Simulation summary

Within r2SCAN+rVV10, the reaction O-H* + O-Hf(OH)3* → (O)2Hf(OH)2* + H2O (condensation; following O-H* + HfCl4 → O-HfCl3* + HCl and then O-HfCl3* + H2O → O-HfCl2(OH)* + HCl and then O-HfCl2(OH)* + H2O → O-HfCl(OH)2* + HCl and then O-HfCl(OH)2* + H2O → O-Hf(OH)3* + HCl; the grafted Hf is bonded to one O and one OH of the surface) on amorphous SiO2 with an areal OH density of 4.1 groups/nm² (A = 1.45 nm² per surface cell) (remark: one patch of a glass that a learned potential made) is found to have a TS distance between the H and O atoms that become bonded of 1.17 Å, a TS distance between the Hf and O atoms that become bonded of 2.58 Å, a TS bond length of the O–H bond that is cleaved of 1.25 Å, a TS bond length of the Hf–O bond that is cleaved of 2.13 Å and a lower bound on ν‡ (imaginary mode, absolute value) of 548 cm-1.
Within r2SCAN+rVV10, the reaction Hthd → thd* + H* (by O-H scission; Hthd = 2,2,6,6-tetramethyl-3,5-heptanedione (enol)) on a-Al2O3 slab with 7.2 surface OH per nm² (A = 2.22 nm² per cell) (remark: one patch of a glass that a learned potential made; the slab has a lower form) is found to have a H–O separation at the saddle point for the bond that forms of 1.22 Å, an O–Al separation at the saddle point for the bond that forms of 2.02 Å, a dTS(O–H) of the bond cleaved in the reaction of 1.17 Å and a lower limit on the imaginary-mode wavenumber at the TS of 158 cm-1.
Within r2SCAN+rVV10, the reaction C6H11O* + H2O → C6H12O + OH* at a full inhibitor layer of 3-hexyne (bound by hexyne + H* → C6H11*; 2.5 per nm²) on a-HfO2 slab with 6.7 surface OH per nm² (A = 1.19 nm² per cell) (remark: one patch of a glass that a learned potential made) is found to have a H–O separation at the saddle point for the bond that forms of 1.13 Å, an O–Hf separation at the saddle point for the bond that forms of 2.27 Å, a dTS(O–H) of the bond cleaved in the reaction of 1.30 Å, a dTS(O–Hf) of the bond cleaved in the reaction of 2.20 Å, a lower limit on the imaginary-mode wavenumber at the TS of 457 cm-1 and a zero-point energy difference between the transition state and the separated reactants of 0.01 eV.
Within r2SCAN+rVV10, the reaction O-H* + butanal → O-(butanal·H)* on hydroxylated m-ZrO2(-111) slab carrying 4.5 bridging OH per nm² (A = 1.33 nm² per cell) is found to have a H–O separation at the saddle point for the bond that forms of 1.17 Å, a C–O separation at the saddle point for the bond that forms of 1.45 Å, a dTS(O–H) of the bond cleaved in the reaction of 1.24 Å and a lower limit on the imaginary-mode wavenumber at the TS of 659 cm-1.
The reaction C3H9OSi* + H2 → C3H10OSi + H* at a full inhibitor layer of (dimethylamino)trimethylsilane (bound by SiMe3(NMe2) + H* → SiC3H9* + C2H7N; 2.8 per nm²) on Cu2O(100) with 5.6 bridging OH per nm² (a model of copper's native oxide) (1.43 nm² cell) was studied in r2SCAN+rVV10, where its H–O separation at the saddle point for the bond that forms equals 1.55 Å, its H–Cu separation at the saddle point for the bond that forms equals 1.54 Å, its H-H distance at the transition state, for a bond that the reaction breaks equals 0.90 Å, its O-Cu interatomic distance at the TS geometry (shorter of two bonds broken in the reaction) equals 1.83 Å, its longer of the two scissile O–Cu bond lengths in the TS geometry equals 3.07 Å and its lower limit on the imaginary-mode wavenumber at the TS equals 80 cm-1.
The reaction C3H9OSi* + H2 → C3H10OSi + H* at a full inhibitor layer of (dimethylamino)trimethylsilane (bound by SiMe3(NMe2) + H* → SiC3H9* + C2H7N; 3.9 per nm²) on amorphous Ta2O5 with 4.7 OH per nm² (1.27 nm² cell) was studied in r2SCAN+rVV10 (remark: one patch of a glass that a learned potential made; the slab has a lower form), where its H–O separation at the saddle point for the bond that forms equals 1.23 Å, its H–Ta separation at the saddle point for the bond that forms equals 1.97 Å, its H-H distance at the transition state, for a bond that the reaction breaks equals 0.94 Å, its O-Ta interatomic distance at the TS geometry (shorter of two bonds broken in the reaction) equals 2.07 Å, its longer of the two scissile O–Ta bond lengths in the TS geometry equals 3.34 Å and its lower limit on the imaginary-mode wavenumber at the TS equals 340 cm-1.
Within r2SCAN+rVV10, the reaction OH* + Hacac → acac* + H2O (Hacac = acetylacetone (enol)) on TiN(111) capped by 1 ML O in the next-layer N positions, with one in three O bearing H (A = 0.93 nm² per cell) is found to have a H–O separation at the saddle point for the bond that forms of 0.98 Å, a Ti–O separation at the saddle point for the bond that forms of 2.05 Å, a dTS(O–H) of the bond cleaved in the reaction of 1.75 Å, a smallest of the 3 scissile titanium–oxygen bond distances at the transition state of 2.23 Å, a longest titanium–oxygen distance in the transition state among the 3 such bonds broken in the reaction of 3.73 Å and a lower limit on the imaginary-mode wavenumber at the TS of 258 cm-1.
The reaction OH* + aniline → NHPh* + H2O (surface group's replacement) on hydroxylated wurtzite ZnO(0001) (5.6 bridging OH nm⁻²) (A = 1.08 nm² per surface cell) was studied in r2SCAN+rVV10 (remark: the polar slab has an unscreened field), where its TS distance between the H and O atoms that become bonded equals 1.18 Å, its TS distance between the Zn and N atoms that become bonded equals 2.01 Å, its TS bond length of the N–H bond that is cleaved equals 1.34 Å, its TS bond length r(Zn–O), shortest of 3 bonds broken in the reaction equals 1.98 Å, its TS bond length r(Zn–O), longest of 3 bonds broken in the reaction equals 3.36 Å and its lower bound on ν‡ (imaginary mode, absolute value) equals 519 cm-1.